Calculated properties

formula, symmetry, case, theory, remark, result
Al vacancy near the interface of pseudomorphic Al₀.₂₅Ga₀.₇₅N on GaN(0001), -, "3.5-Å depth in Al₀.₂₅Ga₀.₇₅N relative to interface 2, where Al₀.₂₅Ga₀.₇₅N meets the (0001̄) N-face of GaN, 4 bonds to N", HISS, one site in one model; the defect moves or rebonds away from this site; the same calculation in HSE06 missed its lab check, "Hubbard U of the defect level, U_eff, with q = +3 as the middle charge state 1.05 eV"
MgAl₂O₄ spinel, "Fd3̄m, #227", Ti interstitial, DD-RSH-CAM, a lower state may be missing; this method missed its lab check on levels, "zero-phonon transition energy for hole capture by the q = +2 defect 5.52 eV; relaxation energy E_rel (hole capture, initial charge +2) 1.51 eV; avg. phonon energy (h⁺ capture at q = +2) 87 meV; S (Huang–Rhys, lower bound) for h⁺ capture at q = +2 17.2; classical energy barrier for hole capture by multiphonon emission at charge +2 2.67 eV; photoluminescence peak energy for radiative recombination of a valence-band hole with the defect in charge state +2 4.01 eV"
zinc blende GaP, "F4̄3m, #216", "Ga vacancy adjacent to the H interstitial, charge -1, spin 1/2, about Cs symmetry, nucleus: P with 4 Ga at 2.36 to 2.38 Å, 3.8 Å from the atom with the most spin", DD-PBE0 on HSE06 geometries, the isotropic part lacks core polarization, isotropic ³¹P hyperfine coupling constant 29.0 MHz; axial hyperfine parameter b of phosphorus-31 (with A∥ = a + 2b) 16.1 MHz
amorphous Ga-Zn-O with Ga:Zn = 5:1, -, "Ga atom (bonded to 5 O; 3.70 Å from the defect) at interstitial H (charge +1; as a hydroxyl; nearest metals Ga at 2.4 Å, Ga at 2.5 Å, Ga at 2.7 Å, Ga at 3.1 Å and Ga at 3.4 Å)", DFT-r2SCAN, such values missed their lab check; a learned potential made the glass; includes a lasting rearrangement of the glass, C_Q (e²qQ/h) of ⁷¹Ga -10.4 MHz; quadrupolar asymmetry parameter ηQ 0.70
Cl diffusion along the Σ7 (111) twist grain boundary in fcc Cu, -, -, DFT-r2SCAN, this method missed its lab check, "Ea along [32̄1̄], with any defect formation energy included 1.37 eV; Ea along [145̄], with any defect formation energy included 1.37 eV; activation energy in the easiest direction minus the bulk value -0.07 eV; Qgb − Qv + E_seg (minimum over directions, E_seg < 0 for segregation) -0.67 eV"
gaseous Cr(PF3)3, -, name: tris(trifluorophosphine)chromium, binary-encounter-Bethe (BEB) theory on G0W0 levels//ωB97X-D3(BJ), not checked against measurements; a ground state's spin is unsure, total electron-impact ionization cross section at the peak 22.6 Å²; electron ionization (EI) cross-section peak energy 106 eV
HfB2, P6/mmm, "Ir on B's site, rich limits set by the pure elements or spontaneous vacancies, ignoring other compounds", PBEsol on r²SCAN geometries, not checked against measurements; may not be converged with the cell's size, "Ir impurity formation energy in the Hf-rich limit, referenced to bulk Ir 3.45 eV; Ir impurity formation energy in the B-rich limit, referenced to bulk Ir 5.07 eV"
single Sb adatom on clean AlN(101̄0), -, -, transition-state theory on HSE06//r²SCAN+rVV10 with r²SCAN+rVV10's prefactor, the same calculation in r2SCAN+rVV10 missed its lab check on barriers, "surface-diffusion hop rate per path, lowest-barrier direction, 25 °C 1.2 s⁻¹; surface-diffusion hop rate per path, lowest-barrier direction, 100 °C 340 s⁻¹; surface-diffusion hop rate per path, lowest-barrier direction, 250 °C 230000 s⁻¹; surface-diffusion hop rate per path, lowest-barrier direction, 400 °C 8.3e+06 s⁻¹"
reconstructed F-terminated a-HfO₂ surface, -, "recoil ejection of O from the surface, oxygen at a depth of 3.15 Å from the slab's highest atom, attached through 3 O–Hf bonds, recoiling perpendicularly outward, 0 K, 1.19 nm² cell", DFT-r2SCAN, a learned potential made the glass, pre-kick mean O-Hf bond length to the surface 2.10 Å; pre-recoil Bader charge QB of the O that receives the kick -1.28 e; average Bader charge on the bonded Hf neighbours prior to recoil 2.63 e
hexagonal WC (tungsten carbide), "P6̄m2, #187", "WC-type crystal, [21̄1̄0] shear loading on (0001), cell otherwise free to relax", DFT-r2SCAN, past the first instability in r2SCAN, minimum eigenvalue of the acoustic tensor at 17.5% shear strain -31.7 GPa; minimum eigenvalue of the acoustic tensor at 21% shear strain -1111.1 GPa
ferroelectric t-PbZr₀.₅Ti₀.₅O₃(001) (P4mm) between (001)-oriented vanadium plates with no voltage across them, -, "16 cation planes thick, ending in (Zr,Ti)O2 below and PbO above, ordered alloy, bcc V strained to fit the film, single domain", RPBE on r²SCAN+rVV10 geometries, "not checked against measurements; the electrode is strained by up to 5.3%; a band edge is near the Fermi level in r2SCAN+rVV10, so carriers may spill into the film; an interface reacted; carriers spilled into the film in r2SCAN+rVV10, so barriers and fields reflect a pinned band edge, not the interface", change in mean electron barrier of both interfaces on polarization reversal (Pup − P_down) -0.08 eV
ferroelectric LiTaO3, R3c, Au on Li's site, DFT-r2SCAN, this charge state isn't settled, Bader charge of the Au atom in charge state +2 1.20 e
"SiH₃Cl(ads) → SiH₃(ads) + Cl(ads) on NbSi₂(101̄2) (Si termination, I precoverage 5.2 nm⁻²)", -, cell cross-section 1.53 nm^2, RPBE//rev-vdW-DF2, "the layer rearranges into a higher form than its reference, and a lower one may exist; an adsorbed state may be short-lived; the saddle has no imaginary mode on a rigid slab; the surface itself rearranges", activation energy of the reverse reaction from the separately adsorbed products 1.25 eV
isolated Al atom on a MoS₂ monolayer under 3% in-plane biaxial tensile strain, -, -, transition-state theory on HSE06//r²SCAN+rVV10 with r²SCAN+rVV10's prefactor, the same calculation in r2SCAN+rVV10 missed its lab check on barriers; the program warned about an electronic state; may depend on the cell and k-mesh, "surface-diffusion hop rate per path, lowest-barrier direction, 25 °C 1.3e+08 s⁻¹; surface-diffusion hop rate per path, lowest-barrier direction, 100 °C 1.1e+09 s⁻¹; surface-diffusion hop rate per path, lowest-barrier direction, 250 °C 1.2e+10 s⁻¹; surface-diffusion hop rate per path, lowest-barrier direction, 400 °C 4.3e+10 s⁻¹"
bare W(110) surface, -, "band of the antisymmetric Si-C stretch of CH3 bonded to Si and W (one mode per cell) at the reacting site after the step SiMe3(NMe2) → SiMe3* + NMe2*, supercell cross-section 1.1 nm²", rev-vdW-DF2, the product may have lower forms, mean internuclear distance r of the bonds taking part in the stretch 1.928 Å
diamond cubic Si, -, "Ga-vacancy complex, global-minimum configuration found for each charge state", DFT-r2SCAN, -, donor level (+/0) above Ev 0.12 eV; linear pressure coefficient of ε(+1/0) − E_VBM -21 meV/GPa; pressure coefficient of the energy separation from the (+1/0) level up to the CBM 3 meV/GPa
bare wurtzite ZnO(101̄0), -, "ordered monolayer of the carboxylic acid C7H5F9O2 (R-COOH → RCOO* + H*, R = 1H,1H,2H,2H-perfluorohexyl, H* on a surface anion), 2.39 molecules per square nanometre, with 2 in the computational cell", BEEF-vdW on rev-vdW-DF2 geometries, not checked against measurements, "ΔE_rxn per molecule (vs uncoated surface + gas, negative if favourable) -2.65 eV"
cubic Ni-Al compound NiAl, "Pm3̄m, #221", "tin atoms randomly occupying aluminum lattice sites, 11.8 defects per 100 lattice sites, i.e. 24% of the Al sublattice, static lattice, directionally averaged", LDA + Kubo-Greenwood on PBEsol geometries, -, residual (zero-temperature) resistivity 9.4 μΩ-cm; concentration-normalised residual resistivity of the defects 0.80 μΩ cm per % of sites
gaseous nPrNH2, -, name: propylamine, G0W0@ωB97X-D3(BJ)//ωB97X-D3(BJ), -, "EB of occupied level 1 (numbered from the HOMO, degenerate levels grouped) 9.5 eV; EB of occupied level 2 (numbered from the HOMO, degenerate levels grouped) 12.2 eV; EB of occupied level 3 (numbered from the HOMO, degenerate levels grouped) 12.6 eV; EB of occupied level 4 (numbered from the HOMO, degenerate levels grouped) 13.3 eV; EB of occupied level 5 (numbered from the HOMO, degenerate levels grouped) 13.4 eV; EB of occupied level 6 (numbered from the HOMO, degenerate levels grouped) 14.3 eV"
rutile TiO₂ with 2 Ti replaced by Sc and 1 oxygen vacancy in a supercell of 24 formula units, -, "lowest-energy configuration in the search, zero-stress geometry, symmetry P1, a ≤ b along the parent rutile axes", r²SCAN+rVV10, not checked against measurements, lattice constant a 4.601 Å; b 4.602 Å; length of lattice vector c 2.984 Å; volume per formula unit 31.58 Å3; greatest deviation of any interaxial angle from 90° 1.1 °
Pt(acac)2 + Cl → Pt(CH₃C(O)CHC(CH₂)O)(acac) + HCl in the gas phase, -, acac: acetylacetonate, ωB97X-D3(BJ), -, d(C-H) for the reacting bond of reactant 1 1.10 Å; MBO(C–H) for the reacting bond in the first reactant 0.96; Hirshfeld charge of Pt in the first reactant 0.34 e; partial charge on the reacting carbon atom of the first reactant (Hirshfeld) -0.11 e
"SiH₂Cl₂(ads) → SiHCl₂(ads) + H(ads) on NiSi₂(111) (Si termination, Cl precoverage 8.7 nm⁻²)", -, cell cross-section 1.15 nm^2, optB88-vdW//rev-vdW-DF2, the same calculation in rev-vdW-DF2 missed its lab check on clean surfaces' barriers; the surface itself rearranges; an adsorbed state may be short-lived, activation energy of the reverse reaction from the separately adsorbed products 1.06 eV
amorphous In-Zn oxide (In:Zn = 1:3), -, "O atom (bonded to 1 In and 3 Zn; 3.21 Å from the defect) at interstitial H (charge -1; as H on metal; nearest metals In at 1.8 Å, Zn at 2.5 Å, Zn at 2.6 Å, Zn at 2.7 Å and Zn at 3.2 Å)", HSE06 on r²SCAN geometries, such values missed their lab check; a learned potential made the glass; usually not the lowest form at this charge, NQCC C_Q for ¹⁷O -2.58 MHz
the aqueous cleavage of the Si-Si bond of Si(SiH3)F2-SiH3 (a cluster model of silicon) by HF2⁻, -, "no further explicit waters, etchant at 1 mol/L, associative path", ωB97M-V/C-PCM//B3LYP-D4, "this method missed its lab check; with so few waters the separated reactants lie too high, so the etchant seems too reactive", ΔGRC relative to isolated reactants (T = 25 °C) 21.8 kJ/mol; Gibbs free energy of the intermediate (adduct) relative to the separated reactants at 25 °C -17.2 kJ/mol; G(TS2) − G(separated reactants) for Si–Si cleavage with H transfer at 25 °C 44.1 kJ/mol; ΔG of the product complex vs. separated reactants (25 °C) -161.5 kJ/mol
antipolar orthorhombic Pbca Hf₀.₇₅Zr₀.₂₅O₂ with a lanthanum cation fraction of 6.25% and a compensating oxygen-vacancy concentration of 1.56% of O sites, -, "no applied stress, one SQS realization with cell contents Hf₂₃Zr₇La₂O₆₃", DFT-r2SCAN, not checked against measurements, ΔE relative to the polar Pca2_1 phase -7.1 meV per formula unit
amorphous In-Ga-Zn oxide (In:Ga:Zn = 5:1:6), -, "Zn atom (bonded to 3 O and 1 H; to 4 O without the defect; 1.72 Å from the defect) at an O vacancy with one H 3.2 Å away (charge -1; as H on metal; the missing O was bonded to 1 In, 1 Ga and 1 Zn; the metals nearest to the vacant site are In at 1.7 Å, In at 2.0 Å, In at 2.3 Å, Zn at 2.3 Å and Zn at 3.7 Å)", DFT-r2SCAN, "such values missed their lab check; a learned potential made the glass; the structure isn't a minimum in HSE06; metals trap two of the electrons, and in HSE06 such forms are almost never as stable as charge +1", ⁶⁷Zn quadrupole coupling constant (C_Q) 33.5 MHz; quadrupolar asymmetry parameter ηQ 0.24
gas-phase reaction between TiI₄ and SiHCl yielding the insertion product Ti(SiHClI)I₃, -, -, PBE0-D3(BJ) on a saddle from the learned potential OrbMol-v2, not checked against measurements; DFT didn't confirm this saddle, electronic energy of the transition structure in step 2 of the 2-step singlet mechanism referenced to the isolated reactants -149.6 kJ/mol
amorphous In-Ga-O with In:Ga = 1:1, -, "O atom (neighbours Ga at 1.89 Å (which has 4 O), Ga at 2.15 Å (5 O), In at 2.22 Å (5 O), In at 2.38 Å (4 O); 2.68 Å from the defect) at interstitial H (charge -1; as H on metal; nearest metals Ga at 1.7 Å, In at 1.8 Å, Ga at 2.7 Å, In at 3.1 Å and Ga at 3.3 Å)", LAK on r²SCAN geometries, such values missed their lab check; a learned potential made the glass; usually not the lowest form at this charge; includes a lasting rearrangement of the glass, NQCC C_Q for ¹⁷O 2.64 MHz; quadrupolar asymmetry parameter ηQ 0.46
"Si in place of Mo at the MoSi₂(110) (tetragonal) / TaN(0001) (WC-type, Ta-terminated) coincidence interface", -, "substituting on the most compressed Mo site, antisite coverage 1 atom/0.71 nm², coincidence of 4:9 surface cells, twist angle 0.1°, in-plane strain in TaN of 2.8% and 2.5%", DFT-r2SCAN, "not checked against measurements; an idealized interface, with no sites tried inside the TaN", segregation energy relative to a substitutional site in bulk MoSi₂ (negative = favorable segregation) -0.11 eV
tetragonal MoSi₂ (molybdenum silicide), "I4/mmm, #139", "Sb on the Mo site, rich limits from the elemental reference phases or the onset of spontaneous vacancy formation, neglecting secondary compound phases", DFT-r2SCAN, not checked against measurements; may not be converged with the cell's size, "Sb impurity formation energy in the Mo-rich limit, referenced to bulk Sb 7.68 eV; Sb impurity formation energy in the Si-rich limit, referenced to bulk Sb 6.27 eV"
reaction Rh(acac)(cod)* → Rh(cyclo[CCH2CH2CHCHCH2CH2CH])(acac)* + H* on Rh(211) precovered with 11.2 H per nm², -, "1.78 nm² cell, acac: acetylacetonate, cod: 1,5-cyclooctadiene", rev-vdW-DF2, -, "r(C···H) of the scissile bond in the transition structure 1.43 Å; abs(ν_imag) at the TS, rigid slab 663 cm-1; net Bader charge on the adsorbate in the activated complex -0.05 e; zero-point energy contribution to the forward activation barrier -0.07 eV"
O vacancy near the a-Al₂O₃/ZnO(112̄0) interface, -, "3.9 Å inside the ZnO layer from interface no. 2, 4-fold Zn coordination", DFT-HSE06, one site in one model; a metastable level; this method missed its lab check, "defect transition level (+2/+1) above EV of ZnO 1.93 eV; EC − Et (+2/+1, ZnO) 0.59 eV; (+2/+1) charge transition level above the a-Al₂O₃ VBM 2.51 eV; (+2/+1) charge transition level below the CBM of amorphous Al₂O₃ 2.93 eV; defect transition level (+1/0) above EV of ZnO 1.43 eV; EC − Et (+1/0, ZnO) 1.10 eV"